transition-state theory on r2SCAN+rVV10 predicts that a single molybdenum adatom on the (100) surface of copper with quarter-monolayer chlorine coverage (remark: not checked against measurements; a lower route may have been missed; the added element's arrangement is assumed; the prefactor is assumed, and may be tenfold off) has a hop frequency per pathway in the easiest direction at 25 °C of 94 s⁻¹, a hop frequency per pathway in the easiest direction at 100 °C of 18000 s⁻¹, a hop frequency per pathway in the easiest direction at 250 °C of 7.4e+06 s⁻¹ and a hop frequency per pathway in the easiest direction at 400 °C of 2.3e+08 s⁻¹.
DFT-r2SCAN gives Nb$_3$Al$_2$C in P4$_1$32, No. 213 (r2SCAN structure) an areal ballistic conductance for transport normal to the (001) plane of 0.221 ×10¹⁵ S/m², an areal ballistic conductance for transport normal to the (110) plane of 0.211 ×10¹⁵ S/m² and an areal ballistic conductance for transport normal to the (111) plane of 0.211 ×10¹⁵ S/m².
ωB97X-D3(BJ) gives gaseous TiF4(py) (name: tetrafluoro(pyridine)titanium) a Ti Hirshfeld charge of 0.69 e, a Hirshfeld charge q(F) per atom of -0.24 e and a Hirshfeld charge on the pyridine ligand of 0.27 e.
DFT-r2SCAN predicts that a Ga atom (neighbours O at 1.77, 1.82 and 1.83 Å; H at 1.67 Å; nearest metal Zn at 2.86 Å; 1.67 Å from the defect) at an O vacancy holding one H (charge -1; as H on metal; the missing O was bonded to 1 In, 1 Ga and 2 Zn; nearest metals Zn at 1.9 Å, Ga at 1.9 Å, In at 2.2 Å, Zn at 2.3 Å and Zn at 3.4 Å) in a-In–Ga–Zn–O with cation ratio In:Ga:Zn = 5:1:6 (remark: such values missed their lab check; a learned potential made the glass; it may ionize in a larger cell; metals trap two of the electrons, and in HSE06 such forms are almost never as stable as charge +1) has a C_Q (e²qQ/h) of ⁷¹Ga of 25.8 MHz and a quadrupolar asymmetry of 0.43.